| Compound | Case | Theory | Remark | Result |
|---|---|---|---|---|
| amorphous HfO2 with 6.7 OH per nm², then modified (OH replaced by F: 6.7 per nm²) | recoil ejection of HfF from the surface, kick along the outward normal to the group HfF as a whole, which has 2 Hf-O and 3 Hf-F bonds to the surface and whose Hf lies 1.90 Å below the highest atom, 1.19 nm² cell at 0 K, one trajectory after a recoil of 16.91 eV, the departing fragment being the kicked atoms with any ligands that hung on them, less any that have broken away | r2SCAN molecular dynamics | a learned potential made the glass | vertical rise of the escaping fragment at 173.86 fs 3.53 Å; vertical rise of the escaping fragment at 222.71 fs 4.00 Å |
| α-quartz SiO2(0001) with 9.7 geminal silanol groups per nm², after substitution of Cl for OH at 6.3 per nm² | recoil ejection of SiCl2 from the surface, 27.9 eV recoil of SiCl2 as a whole along the outward surface normal, 2 Si-O bonds to the surface, Si 3.86 Å below the highest atom, 1.44 nm² cell, 0 K, single trajectory, departing fragment = kicked atoms plus any ligands still attached, minus any atoms that broke away | r2SCAN molecular dynamics | - | vertical rise of the escaping fragment at 7.34 fs 0.53 Å; vertical rise of the escaping fragment at 14.81 fs 1.03 Å; vertical rise of the escaping fragment at 22.57 fs 1.50 Å; vertical rise of the escaping fragment at 32.3 fs 2.02 Å; vertical rise of the escaping fragment at 44.27 fs 2.56 Å; vertical rise of the escaping fragment at 54.77 fs 3.01 Å |